| Crystal | Symmetry | Case | Functional | Result |
|---|---|---|---|---|
| C2H6N10S2 | P-1 | external pressure of 1.5 GPa | r²SCAN+D3(BJ) | maximum distance from N to its first-shell neighbors 1.359 Å; dilatation ΔV/V -5.947 % |
| MnMg2N3 | P-1 | -2% [001] uniaxial strain | PBEsol | maximum distance from N to its first-shell neighbors 1.812 Å; strain averaged over the two transverse directions 1.421 % |
| C5H3ClN2O2 | P1 | at 8 GPa | r²SCAN+D3(BJ) | maximum distance from N to its first-shell neighbors 1.325 Å; dilatation ΔV/V -21.62 % |
| SbNO | I2_12_12_1 | -3% [001] uniaxial strain | HSE06 | maximum distance from N to its first-shell neighbors 1.917 Å; strain averaged over the two transverse directions 1.077 % |
| C10H10FeN4O10 | P-1 | - | r²SCAN+rVV10 | maximum distance from N to its first-shell neighbors 1.368 Å |
| C14H14Cl2HgN2O | P-1 | - | HSE06+D3 | maximum distance from N to its first-shell neighbors 1.402 Å |
| C2N2S2Se | Pnma | external pressure of 0.5 GPa | r²SCAN+D3(BJ) | maximum distance from N to its first-shell neighbors 1.163 Å; dilatation ΔV/V -3.450 % |
| C13H10N4S5 | C2 | external pressure of 2 GPa | r²SCAN+D3(BJ) | maximum distance from N to its first-shell neighbors 1.436 Å; dilatation ΔV/V -10.95 % |
| LaTiNO2 | I212121 | - | r2SCAN | maximum distance from N to its first-shell neighbors 1.933 Å |
| C14H18Ag2Cl4N2 | C2/m | -1.5% equibiaxial strain in (001) | HSE06+D3 | maximum distance from N to its first-shell neighbors 1.346 Å; strain perpendicular to the (001) plane 0.869 % |
| AuBa2N | Cmcm | -2% equibiaxial strain in (001) | r2SCAN | maximum distance from N to its first-shell neighbors 2.907 Å; strain perpendicular to the (001) plane 1.728 % |
| C6H4ClN3 | P-1 | external pressure of 0.5 GPa | r²SCAN+D3(BJ) | maximum distance from N to its first-shell neighbors 1.396 Å; dilatation ΔV/V -3.236 % |
| WV3CN2 | Imm2 | - | r2SCAN | maximum distance from N to its first-shell neighbors 2.116 Å |
| Zn2Ba4PNAs2 | Pm | -0.5% equibiaxial strain in (001) | r2SCAN | maximum distance from N to its first-shell neighbors 1.918 Å; strain perpendicular to the (001) plane 0.461 % |
| C10H9N3 | P-1 | external pressure of 2 GPa | HSE06+D3 | maximum distance from N to its first-shell neighbors 1.448 Å; dilatation ΔV/V -11.83 % |
| C12H14Cl4N4O2Pt | P-1 | external pressure of 1.5 GPa | r²SCAN+D3(BJ) | maximum distance from N to its first-shell neighbors 1.027 Å; dilatation ΔV/V -7.295 % |
| C4H12Br4CuN2 | C2/c | at 9 GPa | HSE06+D3 | maximum distance from N to its first-shell neighbors 1.031 Å; dilatation ΔV/V -25.43 % |
| Al2Ga3InN6 | C222 | - | r2SCAN | maximum distance from N to its first-shell neighbors 2.116 Å |
| C8H5ClN4 | P-1 | at 4.5 GPa | r²SCAN+D3(BJ) | maximum distance from N to its first-shell neighbors 1.335 Å; dilatation ΔV/V -18.97 % |
| C6H8N2 | P21/c | at 4.5 GPa | r²SCAN+D3(BJ) | maximum distance from N to its first-shell neighbors 1.335 Å; dilatation ΔV/V -17.35 % |
| ordered Sr0.5Ca0.5N2 | C2 | external pressure of 8 GPa | r2SCAN | maximum distance from N to its first-shell neighbors 1.233 Å; dilatation ΔV/V -8.616 % |
| C6H4ClNO | P2_1 | +2% equibiaxial strain in (100) | r²SCAN+D3(BJ) | maximum distance from N to its first-shell neighbors 1.220 Å; strain perpendicular to the (100) plane -0.885 % |
| C4H5N2O3P | P2_1/c | external pressure of 1 GPa | r²SCAN+D3(BJ) | maximum distance from N to its first-shell neighbors 1.342 Å; dilatation ΔV/V -7.823 % |
| Ga3In3N3PAs2 | P1 | external pressure of 3 GPa | r2SCAN | maximum distance from N to its first-shell neighbors 2.367 Å; dilatation ΔV/V -3.094 % |
| SrBaNH | Cm | -2% equibiaxial strain in (010) | r2SCAN | maximum distance from N to its first-shell neighbors 2.707 Å; strain perpendicular to the (010) plane 1.125 % |
| Ti4N3SO | Cm | +1.6% equibiaxial strain in (001) | r2SCAN | maximum distance from N to its first-shell neighbors 2.248 Å; strain perpendicular to the (001) plane -0.902 % |
| C4H8N2O4 | C2/m | external pressure of 8 GPa | HSE06+D3 | maximum distance from N to its first-shell neighbors 1.028 Å; dilatation ΔV/V -19.29 % |
| Sc3Ga2InN6 | Amm2 | +1% equibiaxial strain in (001) | r2SCAN | maximum distance from N to its first-shell neighbors 2.309 Å; strain perpendicular to the (001) plane -1.041 % |
| CN | Pnnm | - | HSE06 | maximum distance from N to its first-shell neighbors 1.467 Å |
| C2Cl4N3P | Cmcm | external pressure of 0.5 GPa | HSE06+D3 | maximum distance from N to its first-shell neighbors 1.331 Å; dilatation ΔV/V -5.100 % |
| ordered Sc0.75Al0.25N | P2/m | +0.75% equibiaxial strain in (100) | r2SCAN | maximum distance from N to its first-shell neighbors 2.278 Å; strain perpendicular to the (100) plane -0.414 % |
| Zr4N3 | Cmmm | - | r2SCAN | maximum distance from N to its first-shell neighbors 2.300 Å |